First-principles data

With transition-state theory on r²SCAN+rVV10, we obtain for the reaction GeH4 → GeH3* + H* (opening one of the surface's Si-O bonds) on dried a-SiO2 with strained, exposed Si sites and 1.4 free OH/nm² (at a gas pressure of 10 Pa, in a 1.45 nm² simulation cell) (remark: this method missed its lab check on sticking probabilities; one patch of a glass that a learned potential made; the slab has a lower form) an Arrhenius activation energy of the surface reaction starting from the adsorbed state at 250 °C of 0.58 eV, a base-10 logarithm of the Arrhenius A factor for reaction from the adsorbed precursor state in s⁻¹ at 250 °C of 11.0, a log10 of the rate constant from the adsorbed state in s⁻¹ at 250 °C of 5.4, a log10 of the reverse rate constant in s⁻¹ at 250 °C of 0.6 and a log10 of the site-normalized forward reaction rate in s⁻¹ at 250 °C, treating the reaction as irreversible of -2.4.